{"formula": "orthorhombic SrCaGa₂", "sg": "Amm2", "xc": "PBEsol", "ΔHf [eV atom⁻¹]": -0.4}
{"formula": "delafossite RhPdO₂", "case": "point defect V_Rh⁰, 28 atoms/cell", "xc": "r2SCAN", "average outward displacement of the defect's nearest neighbors [Å]": 0.119, "maximum host-atom displacement [Å]": 0.126}
{"formula": "orthorhombic ZrNb₂VN₄", "sg": "Pmm2", "case": "point defect Ti_Nb (site 1 of 2), 1/8 substitution", "xc": "r2SCAN", "substitution energy [eV]": -1.0}
{"formula": "rhombohedral ZrBrCl", "sg": "R3m", "case": "two-dimensional structure, 3-layer slab", "xc": "N12-SX", "remark": "doubtful", "electron affinity [eV]": 3.6}
{"formula": "orthorhombic Ta₃NbW₂Ru₂", "sg": "Pmm2", "case": "point defect W_Ta⁰ (site 1 of 3), vs. pure elements, 32 atoms/cell", "xc": "HSE06", "remark": "doubtful: it includes the strain energy of another functional's geometry", "formation energy E_f [eV]": 1.1}
{"formula": "rhombohedral scandium(III) telluride(112̄0) surface", "sg": "R3̄", "case": "7.0 Å thick film", "xc": "PBEsol", "calculated VBM–CBM gap [eV]": 0.8}
{"formula": "monoclinic tungsten diarsenide(0 1 0) surface", "sg": "C2/m", "case": "8.2 Å thick film", "xc": "PBEsol", "E_vac − EF [eV]": 4.9}
{"formula": "BeCdHgS3", "sg": "P3m1", "case": "(11-20) surface, 5.8 Å film", "xc": "MACE-MPA-0 (machine-learned potential)", "surface energy [J/m^2]": 0.2}
{"formula": "triclinic RbAuI₄O₁₂", "sg": "P1", "case": "point defect Auᵢ⁰, 36 atoms/cell", "xc": "HSE06", "maximum host-atom displacement [Å]": 0.468}
{"formula": "triclinic Rb₂Cd₂OSe₂", "sg": "P1̄", "xc": "HSE06", "lattice constant a [Å]": 13.30, "b-axis lattice constant [Å]": 4.309, "unit-cell parameter c [Å]": 7.936, "crystallographic density Dx [g/cm³]": 4.870, "mean NN distance [Å]": 2.533, "mean separation ⟨d⟩ between rubidium and its 2 closest neighbors [Å]": 2.992}
{"formula": "CaAgAuGeS2Se2", "sg": "C2", "xc": "PBEsol+D3(BJ)", "electron effective mass [mₑ]": 0.30}
{"formula": "rhombohedral yttrium(III) selenide(101̄1) surface", "sg": "R3̄c", "case": "5.9 Å thick film", "xc": "HSE06", "calculated VBM–CBM gap [eV]": 2.3}
{"formula": "monoclinic SrGeV₂O₈(1 0 0) surface", "sg": "C2/m", "case": "12.6 Å thick film", "xc": "HSE06", "ionization energy [eV]": 7.3}
{"formula": "tetragonal Y₃Ru₂Au(1 1 0) surface", "sg": "P4/mmm", "case": "4.8 Å thick film", "xc": "LDA", "E_vac − EF [eV]": 2.4}
{"formula": "tetragonal Sn₄GeSe₅", "sg": "I4", "case": "point defect Pb_Ge, 1/4 substitution", "xc": "LDA", "remark": "doubtful: it includes the strain energy of another functional's geometry", "substitution energy [eV]": -0.6}
{"formula": "IrBiSe", "sg": "P213", "case": "Te substituting for Bi, 1 in 8", "xc": "PBEsol", "remark": "doubtful", "substitution energy [eV]": 0.0}